| Compound | Space group | System | Method | Remark | Result | experiment |
|---|---|---|---|---|---|---|
| KLiCu2Se2 | C2/m | - | HSE06 | - | computed E_gap 1.5 eV | - |
| LaYO3 | P-3m1 | at 5 GPa | GW (G0W0@r2SCAN) | - | computed smallest valence-to-conduction band gap at the same k-point 5.473 eV | - |
| Ge2SeTe | I-42d | - | r2SCAN | without LO-TO splitting | top zone-centre optical mode 170 cm-1 | - |
| BeTe | Fm-3m | - | PBEsol | - | E_form 0.1 eV per atom | - |
| BeZn4S4Te | R3m | - | MACE-MPA-0 (machine-learned potential) | - | lowest Γ-point phonon frequency excluding acoustic modes (imaginary reported as negative) 35.05 cm-1 | - |
| Ag | Fm-3m | +0.8% uniaxial strain along [111] | r2SCAN | - | phonon-induced electrical resistivity parallel to the basal plane at 300 K 1.792 micro-ohm cm; phonon resistivity ρph parallel to c at T = 300 K 1.833 micro-ohm cm; λ 0.143; electron mean free path (EMFP) at 300 K 48.73 nm | unstrained Ag (Fm-3m): resistivity 1.6 μΩ cm (300 K), electron–phonon coupling constant 0.1 (empirical, from tunnelling, Tc and specific heat); unstrained Ag (fcc, Fm-3m): resistivity 1.6 μΩ cm (293 K) |
| Ag3TiAl4 | P4/mmm | - | MACE-MPA-0 (machine-learned potential) | - | B0 92 GPa | - |
| MgHgSeTe | Cm | with the lattice vectors of MnHgSeTe | WC | doubtful: so small a gap may close between the k-points | computed E_gap 0.0 eV | - |
| V2Nb3N5 | P-6m2 | - | PET-OMat-S (machine-learned potential) | - | B0 323 GPa | - |
| VRu2Si | Fm-3m | - | SevenNet-0 (machine-learned potential) | not the ground state | lowest Γ-point phonon frequency excluding acoustic modes (imaginary reported as negative) 57.19 cm-1 | - |
| HfNiPb | F-43m | - | PBEsol+DMFT | - | largest long-lived d-shell local moment in the paramagnetic state 0.034 Bohr magnetons; largest instantaneous d-shell moment m_inst 0.997 Bohr magnetons | - |
| Ge2SiC | P-4m2 | at 6 GPa | SOGGA11 | - | average volume per atom 15 A^3/atom | - |
| HfTiMnPt | P4mm | - | r2SCAN | - | density of states N(E) averaged over approximately EF ± 0.2 eV 0.556 states/eV per atom; average vF 4.149 10⁵ m/s | - |
| Sc2InAl2N5 | C2/m | +2% (001) biaxial strain | PBEsol | without LO-TO splitting | top zone-centre optical mode 704 cm-1 | - |
| AlBP2 | Pmn21 | +2.25% uniaxial strain along [100], other dimensions held | HSE06 | - | computed smallest valence-to-conduction band gap at the same k-point 1.362 eV | - |
| Ba2SrLaO4 | C2/m | - | r2SCAN | - | mass density 6.196 g/cm³; average nearest-neighbor distance 2.577 Å; a-axis length 12.70 Å; cell parameter along the b axis 3.741 Å; c 6.473 Å; conventional unit cell angle β 99.96 ° | - |